DFT results

According to r2SCAN shifted to the HSE06 gap, Ag8Te3Se [P1] has a long-wavelength refractive index of 3.58, an electronic part of the relative permittivity (εel) of 12.9, a n at 589 nm of 4.33, a birefringence Δn at long wavelengths of 0.166, a birefringence at a wavelength of 589 nm of 0.616 and a direct absorption edge (α = 1 μm⁻¹) of 0.75 eV. According to r2SCAN+rVV10, BrF₂Tl [#12] has a shortest Tl–F distance of 2.20 Å and a shortest Tl–Br distance of 2.68 Å. At the r2SCAN+rVV10 level, CeClHI [#186] shows an EFG Vzz (H) of -0.38 ×10²¹ V/m², a (Vxx − Vyy)/Vzz at the H site of 0.00, a H quadrupolar coupling magnitude of 0.026 MHz, a position of the highest-frequency peak in the hydrogen NQR spectrum of 0.020 MHz, an EFG Vzz (I) of 6.82 ×10²¹ V/m² and a (Vxx − Vyy)/Vzz at the I site of 0.08. According to DFT (r2SCAN), InLiS₂ [#33] has an elastic tensor component C44 of 16.7 GPa, an elastic tensor component C55 of 15.0 GPa and an elastic tensor component C66 of 18.0 GPa. At the DFT (r2SCAN) level, Al₃B₄O₁₂Sr [#155] shows a shortest B–O distance of 1.35 Å, a shortest Al–O distance of 1.83 Å and a shortest Sr–O distance of 2.45 Å. At the DFT (r2SCAN) level, CuPd₂Sr₄ [#8] shows an average Bader volume per Sr atom of 25.5 Å³, an average Bader volume per Pd atom of 40.1 Å³ and an average Bader volume per Cu atom of 38.8 Å³. At the hybrid DFT (HSE06) level, AlMg₃Sb₃ [#62] shows a calculated lowest direct bandgap of 0.33 eV, a calculated energy gap including spin-orbit interaction of 0.19 eV and a calculated lowest direct energy gap with spin–orbit effects of 0.30 eV. At the DFT (r2SCAN) level, Ca₂Cu₂Ge₃ [#63] shows a Bader partial charge averaged over Ca sites of 1.37 e, a Bader partial charge averaged over Cu sites of -0.18 e and a Bader partial charge averaged over Ge sites of -0.80 e.